| formula | case | theory | remark | result |
|---|---|---|---|---|
| Si(111):H (1 H per top Si) | etch step (*Si)3Si• + SF6(g) → (*Si)3SiF + SF5(g) (the dangling bond taking F from SF6), 1.15 nm² surface cell | HSE06-D3(BJ)//r2SCAN+rVV10 with a ωB97M-V cluster correction | r2SCAN+rVV10 missed its lab check on barriers; semilocal DFT tends to lower or remove radicals' barriers | energy barrier from the adsorbed reactants to the transition state 0.65 eV; ΔE‡ measured from the separated reactants 0.47 eV; backward activation energy Ea,b (adsorbed products as reference) 2.14 eV; effective activation energy Ea,eff (largest rise from any state to any subsequent state, desorption included) 0.65 eV |
| H-covered Ge(001)-2×1 | reaction Si (second layer) + Ge (top layer) → Si (top layer) + Ge (second layer) (direct exchange between the top two layers; the two bonded atoms swap places directly, with no adatom or vacancy to help), 2.56 nm² cell | HSE06-D3(BJ)//r2SCAN+rVV10 | not checked against measurements | activation barrier 3.19 eV; reverse barrier height Eb,rev 3.31 eV |
| OH-terminated amorphous SiO2 (4.1 OH/nm²) | reaction O-H* + SiH2(NHtBu)2 → O-SiH2(NHtBu)* + tBuNH2 (first ligand exchange), 1.45 nm² surface cell | r2SCAN+rVV10 | this method missed its lab check on barriers; one patch of a glass that a learned potential made | activation barrier from the adsorbed state 0.38 eV; apparent barrier referenced to separated reactants -0.85 eV; energy barrier of the reverse surface reaction, from adsorbed products 0.59 eV; Ea,overall incl. desorption (largest energy increase from any state to a later one) 0.54 eV |
| amorphous Si3N4 with surface densities of 4.3 NH2 and 4.3 NH per nm² | reaction N-H* + IMe → N* and (IMe·H)* (IMe = 1,3-dimethylimidazol-2-ylidene), 1.16 nm² supercell | rev-vdW-DF2//r2SCAN+rVV10 | r2SCAN+rVV10 missed its lab check on barriers; its edge-sharing tetrahedra may be unusually reactive; one patch of a glass that a learned potential made; the slab has a lower form | Ea from the adsorbed state 0.42 eV; transition-state energy referenced to the reactants at infinite separation -0.48 eV |
| β-phase Ga2O3(010) surface after hydroxylation, with areal densities of 5.8 nm⁻² for terminal OH and 5.8 nm⁻² for bridging OH | reaction O-H* + SnMe(NMe2)3 → O-SnMe(NMe2)2* + HNMe2 (first ligand exchange), 1.37 nm² surface cell | RPBE//r2SCAN+rVV10 | r2SCAN+rVV10 missed its lab check on barriers; a barrierless path may exist | activation barrier from the adsorbed state 1.36 eV; apparent barrier referenced to separated reactants 1.57 eV; energy barrier of the reverse surface reaction, from adsorbed products 1.02 eV; Ea,overall incl. desorption (largest energy increase from any state to a later one) 1.57 eV |